Simulation summary

Formula & Symmetry & Case & Functional & Remark & Result \\
\hline
Si & Fd-3m, no. 227 & Si-site Bi at a perfect (undissociated) screw dislocation, Burgers vector 1/2⟨110⟩, line along ⟨110⟩, core structure: glide set, reconstructed with a double period, one defect per 15.4 Å of line & HSE06 on r2SCAN geometries & the same calculation in r2SCAN missed its lab check & dislocation binding energy of the defect with charge +1, positive if attractive 0.39 eV \\
Hf on Mo's site beside O on S's site in free-standing monolayer 2H-MoS2 & - & - & hybrid DFT (HSE06) & may be a broken-symmetry spin state; such sites, shapes and spins missed their lab check & total spin moment, charge state 0 0.0 μB \\
hydroxylated α-cristobalite SiO2(101) (single silanols, 4.9 OH/nm²) & - & band of the Si-O stretch of OH bonded to Si (mixed with the bend of OH bonded to Si; the lower in wavenumber of 2 such; one mode per cell) at the reacting site after the step O-H* + Ru(EtCp)(dmpd) → O-Ru(dmpd)* + EtCpH (dmpd = 2,4-dimethylpentadienyl), 1.6 nm² cell & DFT (PBEsol) & such values missed their lab check in r2SCAN+rVV10; the product may have lower forms & harmonic frequency 892 cm^-1 \\
Zr & P63/mmc, no. 194 & in shear on (10-10) along [-12-10], other stresses relaxed & DFT (r2SCAN) & - & minimum eigenvalue of the acoustic tensor at 7.9% shear strain 15.8 GPa \\
C-type Sc2O3 & - & B replacing O, with the pure elements as reservoirs & hybrid DFT (HSE06) & not checked against measurements & formation energy E_f of the defect with charge +4 for a Fermi level at the top of the valence band -6.21 eV; formation energy E_f of the defect with charge +3 for a Fermi level at the top of the valence band -3.11 eV; formation energy E_f of the defect with charge +2 for a Fermi level at the top of the valence band 0.84 eV; formation energy E_f of the defect with charge 0 for a Fermi level at the top of the valence band 9.39 eV; formation energy E_f of the defect with charge -1 for a Fermi level at the top of the valence band 13.67 eV; formation energy E_f of the defect with charge -3 for a Fermi level at the top of the valence band 24.27 eV \\
monoclinic (P21/c) HfO2 with Y on 6.25% of the cation sites and V on 6.25% of the cation sites & - & stress-free, one quasi-random Hf28Y2V2O64 cell & r2SCAN+rVV10 & not checked against measurements & minimum pseudocubic lattice parameter 5.089 Å; pseudocubic lattice parameter b_pc, with a_pc ≤ b_pc ≤ c_pc 5.162 Å; largest pseudocubic lattice parameter 5.308 Å \\
bare Ti(0001) surface & - & surface Ti atom (bonded to 2 H and 9 Ti; 0.1 Å above the adsorbate-free surface's top heavy atom) beside the adsorbed product of the step H2 → H* + H* (H2 dissociates at a bond to H), coverage 0.84 per nm² & r2SCAN on r2SCAN+rVV10 geometries & the product may have lower forms & initial-state Bader charge of Ti (no core hole) 0.47 e; Bader charge on Ti in the core-hole state, including the charge of the hole -0.27 e \\
4H-SiC & P63mc & Rh on Si's site, 4H polytype, charge 0, spin 1/2, on the hexagonal site of Si, about Cs symmetry & hybrid DFT (HSE06) & - & total spin population on the C atoms 0.42 electrons; total spin population on the Rh atoms 0.42 electrons; total spin population on the Si atoms 0.16 electrons \\